Computed values

compound; space group; functional; states at the Fermi level [per eV per atom]
BaAu4In2; I4/mmm; r2SCAN; 0.31
V3Ru3Ir2; Pmmm, No. 47; r2SCAN; 0.89
Ca5Rh19P12; P-62m, No. 189; r2SCAN; 0.59
Y2MgN; P63/mmc, No. 194; r2SCAN; 0.40
TaPtGe; Pnma, No. 62; r2SCAN; 0.45
LaAuAl4Ge2; R-3m; r2SCAN; 0.20
ZrPd4Zn2Ga; P4/mmm; r2SCAN; 0.45
La6Sn2SbSe3; C2/m; r2SCAN+rVV10; 0.25
Sc5Zn4Al; P4/mmm, No. 123; r2SCAN; 0.67
ScFeRh4Al2; P4/mmm, No. 123; r2SCAN; 0.19
ordered HfSb0.25As0.5P0.25; P-6m2, No. 187; r2SCAN; 0.24
Fe2Ni4Al27; P1, No. 1; r2SCAN; 0.24